DFT results

4H-SiC [P63mc], As on Si's site next to O on C's site, 4H polytype, charge +2, spin 1/2, on the hexagonal site of C and the quasi-cubic site of Si, about Cs symmetry, nucleus: C with 3 Si at 1.89 to 1.91 Å and 1 As at 1.90 Å, 1.9 Å from the atom with the most spin, mean of 2 alike by PBEsol on HSE06 geometries -> isotropic ¹³C hyperfine coupling constant 7.55 MHz, axial component b of the carbon-13 hyperfine tensor (A∥ = a + 2b) 7.64 MHz, Voronoi atomic spin population ρ 0.073 electrons
diamond (C), oxygen on a lattice site, charge -1, spin 1/2, about Cs symmetry, nucleus: C with 4 C at 1.49 to 1.55 Å, 1.49 Å from the atom with the most spin by r2SCAN on HSE06 geometries (remark: in a test radical the isotropic part was over 25% off the all-electron value) -> isotropic ¹³C hyperfine coupling constant -18.5 MHz, axial component b of the carbon-13 hyperfine tensor (A∥ = a + 2b) 1.11 MHz